- PdTa8 in I4/mmm: WC electronic DOS in a window of about ±0.2 eV centered on the Fermi energy 0.750 states/eV per atom
- CuLaSb2 in P4/nmm: DFT-LDA (remark: doubtful) electronic DOS in a window of about ±0.2 eV centered on the Fermi energy 0.283 states/eV per atom
- LaPt5 in P6/mmm: r²SCAN-L electronic DOS in a window of about ±0.2 eV centered on the Fermi energy 0.660 states/eV per atom
- GaGeInTe3 in I4mm: r2SCAN meta-GGA (remark: doubtful: the average over energy may be far from the value at the Fermi level itself, and can even change the other way) electronic DOS in a window of about ±0.2 eV centered on the Fermi energy 0.338 states/eV per atom